We ran vdW-DF2 on SnCSi6 (space group Pm) and found that its density of states within about 0.4 eV of the Fermi level is 0.156 states/eV per atom. When neutral antisite B on the P sublattice (B(P)) in Al1 B1 P1 Sb1 (space group Pmm2) (32-atom cell) is calculated with r²SCAN, the density of states within about 0.4 eV of the Fermi level is 0.134 states/eV per atom. When neutral antisite Sn on the Ge sublattice (Sn(Ge)) (next to 1 Si and 3 Sn) in ordered Sn0.5Ge0.25Si0.25 (space group P3m1) (32-atom cell) is calculated with r²SCAN, the density of states within about 0.4 eV of the Fermi level is 0.110 states/eV per atom. We ran GGA-PBEsol on TiSi2 (space group P21/m) and found that its density of states within about 0.4 eV of the Fermi level is 0.280 states/eV per atom. We ran r²SCAN on Mg substituting for Zn (Mg(Zn)) (next to 5 Pt and 1 Zn) in Ge2 Pt3 Zn3 (space group Pm) (8.33% Mg) and found that its density of states within about 0.4 eV of the Fermi level is 0.304 states/eV per atom. When a neutral Si vacancy (6-fold site) in NbReSi (space group P31m) (27-atom cell) is calculated with optB88-vdW, the density of states within about 0.4 eV of the Fermi level is 0.411 states/eV per atom. When Bi substituting for Se (Bi(Se)) (site 4 of 4) in S1 Se2 Te1 Zr2 (space group P3m1) (1 in 12) is calculated with r²SCAN+D3(BJ) (remark: doubtful), the density of states within about 0.4 eV of the Fermi level is 0.304 states/eV per atom. We ran GGA-PBEsol on In substituting for Si (next to 4 Mo, 5 Si and 1 Ta) in TaWMo2Si8 (space group Pmmm) (6.25% In) and found that its density of states within about 0.4 eV of the Fermi level is 0.257 states/eV per atom.